Compound & Symmetry & Theory & Result \\
\hline
AsSe$_3$S$_2$F & P1, no. 1 & rVV10 & ρ$_{calc}$ 3.778 g/cm^3; mean nearest-neighbour distance 2.146 Å; cell parameter a 4.223 Å; lattice parameter b 4.915 Å; c lattice constant 8.839 Å; average S nearest-neighbor distance 2.258 Å \\
Sc$_2$GaBP$_4$ & Pm, no. 6 & DFT (r2SCAN) & ρ$_{calc}$ 3.520 g/cm^3; mean nearest-neighbour distance 2.214 Å; cell parameter a 4.133 Å; lattice parameter b 3.704 Å; c lattice constant 9.070 Å; lattice angle β of the conventional cell 90.05 ° \\